{"compound": "LiBaAlF6", "space_group": "P312", "method": "PET-MAD-S 1.6 (machine-learned potential)", "lowest zone-center optical phonon frequency (negative if imaginary) [1/cm]": 56.78}
{"compound": "FePd7", "space_group": "I4/mmm", "system": "neutral Fe antisite on the Pd site (FePd) (next to 4 Fe and 8 Pd), 32-site supercell", "method": "HSE", "average DOS within approximately ±0.4 eV of the Fermi level [states/eV per atom]": 0.427, "spin polarization near the Fermi level [%]": -47.22, "M_tot per cell [μ_B]": 26.9, "highest spin magnetic moment among all atomic sites [μ_B]": 3.807}
{"compound": "Ge2Si7Sn3", "space_group": "P3m1", "system": "neutral Sn antisite on the Ge site (SnGe) (next to 4 Si), 48-site supercell", "method": "GGA-PBEsol", "calculated ε(lowest unoccupied) − ε(highest occupied) [eV]": 0.064}
{"compound": "Cd2Zn3S3Se2", "space_group": "Cm", "system": "neutral S vacancy (next to 4 Zn), 30-atom cell, from the pure elements", "method": "r²SCAN", "defect formation enthalpy ΔHf [eV]": 3.8}
{"compound": "ordered HfSn0.5Ge0.5O4", "space_group": "P2/m", "system": "neutral Ge antisite on the Hf site (GeHf), vs. pure elements, 24 atoms/cell", "method": "r²SCAN", "remark": "doubtful", "defect formation enthalpy ΔHf [eV]": 6.4}
{"compound": "LiNaO4Se", "space_group": "I-4", "method": "HSE", "calculated largest Eg near the Fermi energy [eV]": 6.180, "calculated ε(lowest unoccupied) − ε(highest occupied) [eV]": 6.180}
{"compound": "zircon-type LuO4V", "space_group": "I4_1/amd", "system": "(100) slab, 3.5 Å thick film", "method": "r²SCAN", "calculated band gap [eV]": 3.7, "observed": "bulk LuO4V (I41/amd): band gap 3.8 eV (single crystal)"}
{"compound": "CaAl2O4", "space_group": "P21/m", "system": "Rh substituting for Ca, 1 in 4", "method": "HSE", "substitutional energy [eV]": 6.8}
{"compound": "ordered In0.875Ga0.125As0.875Sb0.125", "space_group": "Cm", "system": "neutral As monovacancy (VAs) (site 4 of 5), vs. pure elements, 32 atoms/cell", "method": "PET-MAD-S 1.6 (machine-learned potential)", "defect formation enthalpy ΔHf [eV]": 2.6}
{"compound": "Y3VPd12", "space_group": "P4/mmm", "system": "neutral Pd vacancy (site 5 of 5), 32-atom cell", "method": "r²SCAN", "mean outward NN displacement Δr around the defect [angstrom]": -0.081, "largest atomic shift in the host crystal [angstrom]": 0.297}
{"compound": "AuC3Ta4", "space_group": "P6_3/mmc", "system": "In dopant on an Au site (InAu), 25% In-doped", "method": "r²SCAN", "unit cell dimension a [angstrom]": 3.141, "lattice parameter c [angstrom]": 24.39, "average nearest-neighbor distance at the 12-coordinate dopant site [angstrom]": 3.086, "relative variation of the volume per atom [%]": 0.735}
{"compound": "Al9Cu2Pt4", "space_group": "P3m1", "system": "In dopant on an Al site (InAl) (site 6 of 9), 1 of 27 replaced", "method": "r²SCAN", "substitutional energy [eV]": 0.8}
{"compound": "MgSc3Ni2", "space_group": "P4/mmm", "system": "Ca substituting for Mg, 25% Ca", "method": "GGA-PBEsol", "average DOS within approximately ±0.4 eV of the Fermi level [states/eV per atom]": 0.838}
{"compound": "Sc2Se3", "system": "Pb dopant on a Sc site (PbSc) in a sheet, 1 of 14 replaced", "method": "r²SCAN+rVV10", "remark": "doubtful", "conduction band minimum below the vacuum level [eV]": 6.2}
{"compound": "CoMnS2", "space_group": "P-4m2", "method": "r²SCAN+rVV10", "average DOS within approximately ±0.2 eV of the Fermi level [states/eV per atom]": 0.590, "mean magnitude of the group velocity on the Fermi surface [10⁵ m/s]": 2.405}
{"compound": "AgErTe2", "space_group": "P-42_1m", "system": "(100) slab, 3.5 Å thick film", "method": "PBEsol+U+SOC", "net magnetic moment μ [μ_B/atom]": 0.6}
{"compound": "Ag2Ga4Sc3", "space_group": "C2/m", "system": "(001) slab, 14.5 Å thick film", "method": "r²SCAN", "nearest-neighbor distance averaged over all atoms [angstrom]": 2.672, "film thickness measured between the outermost atomic centers [angstrom]": 12.81, "minimum atomic pair distance r_min [angstrom]": 2.520}
{"compound": "C2PSnTi4", "space_group": "P-6m2", "system": "W dopant on a Ti site (WTi) (site 2 of 2), 1 of 16 replaced", "method": "rev-vdW-DF2", "remark": "doubtful: it includes the strain energy of another functional's geometry", "substitutional energy [eV]": 1.5}
{"compound": "AlFeMnTi", "space_group": "F-43m", "system": "(110) slab, 6.2 Å thick film", "method": "PBEsol+DMFT", "max. long-lived d moment (PM state) [μ_B]": 2.824, "instantaneous d-shell moment (maximum over sites) [μ_B]": 3.148}
{"compound": "Mn2Fe2Ni3", "space_group": "I4mm", "system": "Pt substituting for Ni (next to 4 Fe, 4 Mn and 4 Ni), 16.7% Pt", "method": "r²SCAN", "remark": "doubtful: it relaxed to a cell whose proportions differ from the given one's by over 8%", "average DOS within approximately ±0.4 eV of the Fermi level [states/eV per atom]": 0.706, "spin polarization near the Fermi level [%]": -59.93, "M_tot per cell [μ_B]": 31.04, "highest spin magnetic moment among all atomic sites [μ_B]": 3.802}
{"compound": "Te3Tl2", "space_group": "C2/c", "system": "(010) slab, 6.5 Å thick film", "method": "SG4", "E_vac − E_VBM [eV]": 4.4}
{"compound": "Mo10Nb3Ta2Ti", "space_group": "Amm2", "method": "r²SCAN", "cell volume per atom [Å3/atom]": 16}
{"compound": "WAlO4", "space_group": "Cmmm", "system": "Ag substituting for W, 1 in 4", "method": "AM05", "remark": "doubtful: a missing or small moment may come from starting with too little spin, or none", "average DOS within approximately ±0.4 eV of the Fermi level [states/eV per atom]": 0.070}
{"compound": "F6FeFr2K", "space_group": "Fm-3m", "method": "r²SCAN", "calculated largest Eg near the Fermi energy [eV]": 2.776, "calculated ε(lowest unoccupied) − ε(highest occupied) [eV]": 2.776}